1. ordered W₀.₇₅Mo₀.₂₅ (No. 12): r²SCAN a 10.48 Å, b 8.956 Å, cell length c 2.742 Å
2. TiTa4Mo5 (P4/mmm), Hf substituting for Ti, 1 in 4: GGA-PBEsol substitution energy 0.21 eV
3. Ba₂IrGaN (No. 123): optB88-vdW (remark: doubtful: the cell's symmetry or starting geometry may have kept it from a lower structure) D(E) averaged from about 0.4 eV below to about 0.4 eV above E_F 0.589 states/eV per atom
4. Ti₂NbCN₂ (No. 139), (001) slab, 12.8 Å film: GGA-PBEsol E_vac − E_F 3.14 eV
5. Hf₈C₃N₃ (No. 2), neutral v_Hf defect (site 2 of 5), 28-atom cell, from the pure elements: r²SCAN formation enthalpy 3.20 eV
6. V₂CoPd (No. 123), Cd_Pd defect, 1 in 8: HISS D(E) averaged from about 0.4 eV below to about 0.4 eV above E_F 0.606 states/eV per atom
7. NaLiZnO2 (C2/m): LDA (remark: doubtful: it includes the strain energy of another functional's geometry) enthalpy of formation -1.80 eV per atom
8. Tl₅F₃Br₂ (No. 12): HSE theoretical largest energy gap near the Fermi level 2.898 eV, theoretical HOMO-LUMO gap 2.898 eV
9. LaCoSb₂ (No. 129), (100) slab, 6.5 Å film: HSE theoretical band gap 0.00 eV
10. Ba₃PbSn₂O₉ (No. 164): r²SCAN theoretical largest energy gap near the Fermi level 0.405 eV, theoretical HOMO-LUMO gap 0.405 eV
11. Mg₂TiRh₄In (No. 123): r²SCAN+D3(BJ) D(E) averaged from about 0.4 eV below to about 0.4 eV above E_F 0.258 states/eV per atom
12. WSnS₄ (No. 164), Cl_S defect (site 3 of 4), 1 in 24: N12 (remark: doubtful: it includes the strain energy of another functional's geometry) substitution energy 1.37 eV